crystal, space group, method, result, observed
MgHfBi, "P4/nmm, #129", DFT (r2SCAN), formation energy from the elements -0.3 eV/atom, -
NbMoO5Br, "Cm, #8", r2SCAN+rVV10, formation energy from the elements -2.2 eV/atom, -
Zr3Po3Cl14, "P1, #1", HSE06+D3, total magnetic moment per atom 0.0 μB per atom, -
AgGaGeSe4, I-4, DFT (r2SCAN), cell volume per atom 25 Å3/atom, -
KInCl2, "Cmcm, #63", DD-r2SCANH with spin-orbit coupling, difference between the lowest direct and fundamental band gaps (E_dir − Eg) in DD-r2SCANH 0.47 eV, -
Th2CPo, R-3m, r2SCAN+rVV10, total magnetic moment per atom 0.0 μB per atom, -
LiCuSb, "P63mc, #186", DFT (r2SCAN), "optical transmission window width above the lowest-energy plasmon 0.00 eV; hyperbolic window width ΔE 0.06 eV; metric chroma (C*) 45; L* colour parameter 77; a* (+ red, − green) 12; CIELAB b* 44", -
Ca2CdP2, "Cmc21, #36", DFT (r2SCAN), calculated density 3.56 g/cm^3; energy relative to competing phases -49 meV atom⁻¹; cohesive energy 3.49 eV/atom, -
In3AlSe5S, Pm, DFT (r2SCAN), total magnetic moment per atom 0.0 μB per atom, -
GaH2(NH2), "Amm2, #38", HSE06+D3, theoretical bandgap 4.5 eV, -
potassium iron(II) fluoride, "Ibam, #72", r2SCAN+U, largest site-resolved magnetic moment 3.42 Bohr magnetons; μ_0M_s 0.00 T; energy of the lowest non-ferromagnetic order relative to the ferromagnetic state -36 meV per magnetic atom, "KFeF3 (perovskite, Pm-3m): ordered moment = 4.4 μB (for Fe, neutron diffraction)"
Mg3AsBr3, "Pm-3m, #221", r2SCAN+rVV10, total magnetic moment per atom 0.0 μB per atom, -